Simulation summary

gas-phase reaction BMe2(NEtMe) → BMe(NEtMe) + Me; r2SCAN-D4//PBE0-D3(BJ) (remark: not checked against measurements); bond strength as the dissociation enthalpy at T = 298 K 391.0 kJ/mol
interstitial H in amorphous InGaZnO4 of low density (5.24 g/cm³), 168-atom sample no. 3; HSE06 (relaxed in HSE06) (remark: a learned potential made the glass; not checked against measurements; the RPA puts such levels lower in energy); energy below the CB edge at which the formation energies of the most stable +1 site and the most stable -1 site cross (hydride only for charge -1) -0.63 eV; trap depth below E_C of the (+1/-1) level, with the energetically preferred site taken for each charge -0.17 eV
GaAs [F-43m], S on As's site at the extrinsic stacking fault on (111), charge +1; r2SCAN (VASP); Bader charge of S at the site nearest the fault plane -0.9 e; minimum S–Ga separation for the site nearest the fault plane 2.488 Å; off-site shift Δr(S) at the site closest to the fault 0.00 Å; net atomic charge of S from Bader analysis, far from the fault -0.9 e; distance from S to its nearest Ga neighbor in the bulk-like region far from the fault 2.490 Å; off-center displacement of S far from the fault 0.00 Å
isolated neutral Mo–Re atom pair, spin-polarized (unrestricted), lowest state found; scalar-relativistic r2SCAN (remark: spin-contaminated, so the true ground state's may differ); number of spin-up minus spin-down electrons with the atoms 0.4 Å apart 1; number of spin-up minus spin-down electrons with the atoms 0.9 Å apart 1; number of spin-up minus spin-down electrons with the atoms 2 Å apart 1
oxygen vacancy near the a-Al₂O₃/a-InGa₃Zn₂O₈ interface, layer: amorphous InGa₃Zn₂O₈, distance from interface 2: 3.9 Å, bonded atoms: 2 Ga + 1 Zn, Fermi level: VBM of a-InGa₃Zn₂O₈, reference: O₂ molecules; HISS (remark: one site in one model; not checked against measurements); E_f (q = +1) 1.47 eV; E_f (q = 0) 4.06 eV
In-Zn-O in the amorphous phase (In:Zn at. ratio 2:1), O atom (bonded to 4 In; 3.82 Å from the defect) at an O vacancy (charge +2; the missing O was bonded to 3 In; nearest metals In at 2.2 Å, In at 2.4 Å, In at 2.6 Å, In at 3.2 Å and Zn at 3.3 Å); r2SCAN (remark: such values missed their lab check; a learned potential made the glass); ¹⁷O QCC (C_Q) 1.88 MHz; EFG asymmetry parameter η 0.36
gaseous NMe3⁺, doublet, cation of: trimethylamine; ωB97X-D3(BJ); partial charge per CH₃ group (Hirshfeld) 0.30 e; N partial atomic charge (Hirshfeld) 0.10 e; Hirshfeld N_α − N_β for each CH₃ group 0.12; Hirshfeld spin population ρ_spin(N) 0.65
a-Al₂O₃ (7.2 F/nm²), C atom (bonded to H and 2 C) of intact adsorbed acetylacetone (enol), surface concentration Γ = 0.90 nm⁻²; PBEsol ΔSCF on r2SCAN+rVV10 geometries (remark: not checked against measurements; one small patch, and a learned potential made the glass; the surface is metastable, as it has a lower form); shift in carbon 1s binding energy from that of carbon bonded to hydrogen and 2 carbon atoms in acetylacetone vapour 0.92 eV
dissociative electron attachment to gas-phase Ni(PF₃) giving PF₃⁻ and Ni; ωB97M-V//ωB97X-D3(BJ) (remark: not checked against measurements; unsure, as CCSD(T) disagrees; the double hybrid and the other functionals disagree); thermochemical reaction threshold ΔE(0 K) 1.50 eV
α-Ga2O3 [R-3c], Ta on Ga's site; DD-RSH-CAM (remark: spin-orbit coupling matters here, and is left out; less sure for a partly filled d or f shell; the host's gap may be too wide); (2+/1+) thermodynamic transition level above the valence band edge 5.35 eV; (2+/1+) thermodynamic transition level below the conduction band edge 0.56 eV
gas-phase dissociative ionization e⁻ + FeCp2 → FeCp + Cp⁺ + 2 e⁻; ωB97M-V//ωB97X-D3(BJ) (remark: not checked against measurements; a ground state's spin is unsure); thermochemical reaction threshold ΔE(0 K) 12.57 eV
gaseous RuCl2Br, name: bromodichlororuthenium; ωB97M-V//ωB97X-D3(BJ) (remark: not checked against measurements; a ground state's spin is unsure); adiabatic ionization energy (AIE) 9.59 eV
MoOCl₂ on Si-terminated Mo₅Si₃(110); r2SCAN+rVV10//rev-vdW-DF2 (remark: the same calculation in rev-vdW-DF2 missed its lab check); adsorption energy E_ads (negative = bound) -4.14 eV; formation energy relative to Mo(s), HCl(g), H₂O(g) and H₂(g) -3.18 eV
CCHCH(O)CH₂CC* + O* → CCCH₂CH(O)CC* + OH* step on the (110) surface of W; rev-vdW-DF2 (remark: this method missed its lab check); E_a relative to separately adsorbed reactants 1.95 eV
Li2CdPb [Fm-3m], r2SCAN structure; LAK; specific Sharvin conductance, (001) plane 0.567 ×10¹⁵ S/m²; specific Sharvin conductance, (110) plane 0.622 ×10¹⁵ S/m²; specific Sharvin conductance, (111) plane 0.629 ×10¹⁵ S/m²
zeta-Fe2N-type V₂C, r²SCAN meta-GGA geometry, axes labelled b, c, a from longest to shortest; LAK; specific Sharvin conductance, (001) plane 0.405 ×10¹⁵ S/m²; specific Sharvin conductance, (100) plane 0.393 ×10¹⁵ S/m²; specific Sharvin conductance, (010) plane 0.298 ×10¹⁵ S/m²; specific Sharvin conductance, (110) plane 0.364 ×10¹⁵ S/m²; specific Sharvin conductance, (101) plane 0.403 ×10¹⁵ S/m²; specific Sharvin conductance, (011) plane 0.358 ×10¹⁵ S/m²
aqueous [In(CHN4)(H2O)5]²⁺, octahedral, singlet, ligand bound by 1 ring N; ligand, in any protonation state: tetrazolate; ωB97M-V/SMD//B3LYP-D4 with no outer waters; highest occupied molecular orbital (HOMO) energy -10.799 eV; LUMO eigenvalue (state may have diffuse character) -0.051 eV; solvation free energy (continuum model) -1079.6 kJ/mol; dipole moment relative to the centre of mass 23.40 D
Al- and F-doped o-ZrO₂ (Pca2₁), Al on 6.25% of cation sites and F on 3.12% of anion sites, unstressed, one Zr₃₀Al₂O₆₂F₂ SQS, uniform polarization inversion, polar → tetragonal → reversed polar; r2SCAN+rVV10; mean anion travel with respect to the cation sublattice 0.493 Å; mean effective charge of an anion over its switching displacement -1.89 e
CH₃C(CH₂)O/Ru(0001); rev-vdW-DF2 (remark: this method missed its lab check); formation energy relative to CH₄(g), H₂O(g) and H₂(g) 1.78 eV
bare C54 TiSi₂(001) surface, reaction MoCl5 → MoCl5* (between the inhibitors) at a full inhibitor layer of butylphosphonic acid (bound by BuPO3H2 → PC4H10O3* + H*; 3.8 per nm²), A = 1.57 nm², P = 10 Pa; transition-state theory on r2SCAN+rVV10 (remark: not checked against measurements; each molecule is taken to wait as the bound ion; from a constrained structure, not a true saddle; the adsorbed precursor is ionized, so this holds only at about one per cell; the slab has a lower form; the top may be a constrained point on the way into the layer; with estimated vibrations); log₁₀ of the Arrhenius prefactor for the surface reaction starting from the adsorbed state, in s⁻¹, at 400 °C 12.2; log10 k_fwd (k_fwd in s⁻¹, adsorbed reactant) at 400 °C 8.0
V_O–2H complex near the interface of a-Al₂O₃ on a-SiO₂, a-Al₂O₃ side of interface 1, d = 1.2 Å; HSE06 (remark: one site in one model; a nearby site is lower; a lower state of another sort isn't counted; includes a wider rearrangement of the stack; a lower structure may be missing; not checked against measurements); E_b (positive = bound) vs. 2 isolated interstitial H atoms 2.1 Å into a-Al₂O₃, E_F at midgap of a-Al₂O₃ 1.03 eV
SiN(CH3)2 adsorbed on Mo(111); rev-vdW-DF2; q_ads (Bader) -0.51 e; adsorption-induced work function change at a coverage of one adsorbate per 1.2 nm² -0.42 eV; largest harmonic frequency of the adsorbed species 2981 cm^-1
monoclinic HfO₂, Wᵢ, charge -1, spin 1/2, about C1 symmetry, nucleus: W with 5 O at 2.11 to 2.28 Å and 2 Hf at 2.55 to 2.58 Å, part of the defect and with the most spin; PBEsol on HSE06 geometries; site spin magnetisation (Voronoi-cell integration) 0.607 electrons
Gd replacing Ga at the 180° (101̄0) DW in wurtzite-phase GaN, IDB* zigzag inversion boundary, net charge 0 on the defect, defect density on the wall 1 per 99 Å², wall moving as a whole flat front; HSE06 on r2SCAN+rVV10 geometries (remark: not checked against measurements); easier-direction activation barrier for a domain-wall step across the defect 3.407 eV; E_a for the wall step through the defect, harder direction 3.619 eV; maximum cumulative energy rise as the domain wall passes the defect, easier direction 3.541 eV; overall energy barrier for the domain wall to pass the defect, harder direction 3.619 eV; domain-wall motion barrier without the defect, for the same wall area 3.425 eV
CoP [Pnma]; optB88-vdW//rev-vdW-DF2 (remark: not checked against measurements); Δ_fH at T = 298 K, harmonic, referenced to Co(s) + black P -0.545 eV atom⁻¹
amorphous In-Ga-Zn oxide (In:Ga:Zn = 1:3:2), Ga atom (neighbours O at 1.87, 1.88, 1.90 and 1.90 Å; nearest metal Zn at 2.89 Å; 4.84 Å from the defect) at an O vacancy holding one H (charge 0; as H on metal; the missing O was bonded to 3 Ga; nearest metals Ga at 1.9 Å, Ga at 1.9 Å, Ga at 2.0 Å, Ga at 3.3 Å and Ga at 3.3 Å); HSE06 on r2SCAN geometries (remark: not checked against measurements; a learned potential made the glass; it may ionize in a larger cell; this method's Ga and In couplings were 30 to 70% too small in two measured radicals; the isotropic part lacks core polarization; this form is never the stable one in HSE06); ⁶⁹Ga isotropic hyperfine coupling constant 124 MHz; principal hyperfine parameter A_ii(⁶⁹Ga), smallest by absolute value 120 MHz; principal ⁶⁹Ga HFCC (middle in magnitude) 120 MHz; largest-magnitude ⁶⁹Ga A-tensor principal component 131 MHz
adsorbed Ag cluster of size n = 3 on Ir(111), lowest-energy flat-lying configuration; r2SCAN+rVV10; min. d(Ag–Ag), intracluster 2.83 Å; distance to the nearest surface Ir atom 2.74 Å; cluster net charge from Bader analysis 0.47 e; μ_spin(cluster), Hirshfeld 0.0 μB; E_adh (vs. isolated cluster at its as-adsorbed geometry, positive if bound) 6.55 eV
amorphous In-Ga-Zn-O (In:Ga:Zn = 2:1:2), O atom (bonded to 3 In and 1 Zn; 3.50 Å from the defect) at interstitial H (charge -1; as H on metal; nearest metals In at 1.8 Å, Zn at 1.8 Å, In at 3.0 Å, Zn at 3.1 Å and Zn at 3.2 Å); r2SCAN (remark: not checked against measurements; a learned potential made the glass; usually not the lowest form at this charge; without the cell's charged background, about 0.2 eV higher per unit of positive charge; with the core hole its sign may differ); ΔE_B(O 1s, initial state) with respect to the pristine-film O average -0.36 eV; initial-state oxygen 1s core-electron binding energy minus that of the same atom without the defect -0.40 eV
3.12 cat.% La + 3.12 cat.% Gd co-doped tetragonal HfO₂ (P42/nmc) with compensating O vacancies on 1.56% of O sites, zero stress, one Hf₃₀LaGdO₆₃ special quasirandom structure (SQS); r2SCAN (remark: the same calculation in r2SCAN+rVV10 missed its lab check; the tetragonal cell is distorted, and is tetragonal only on average); ΔE relative to the polar Pca2_1 phase 21.5 meV per formula unit
Rh5Ge3 [Pbam], r2SCAN structure, axes c < a < b; PBEsol + Boltzmann transport with a constant mean free path (remark: not checked against measurements); three-axis average of the transverse orbital MR at a field-mean free path product of 100 T nm 2.7 %; three-axis average of the transverse orbital MR at a field-mean free path product of 1000 T nm 59 %; longitudinal orbital magnetoresistance Δρ/ρ at Bℓ = 100 T nm, averaged over three axes 1.1 %; longitudinal orbital magnetoresistance Δρ/ρ at Bℓ = 1000 T nm, averaged over three axes 22 %
single-layer MoS₂, one impact of a neutral 25 eV Ar atom, incident along the normal, aimed at a point 0.1 Å from the highest Mo atom, on a line that passes 1.77 Å from S at the top and 1.80 Å from S at the top, slab at 0 K; r2SCAN molecular dynamics (remark: one trajectory, not a mean); kinetic energy of the remaining atoms at the end of the simulation (396 fs) 5.98 eV; final ΔE_pot (t = 396 fs) 12.54 eV; total energy absorbed by the damping that represents the bulk at the final time of 396 fs 1.87 eV
gas-phase dissociative electron attachment e⁻ + BH2(NEt2) → BH(NEt2) + H⁻; ωB97M-V//ωB97X-D3(BJ) (remark: not checked against measurements); thermochemical reaction threshold ΔE(0 K) 3.81 eV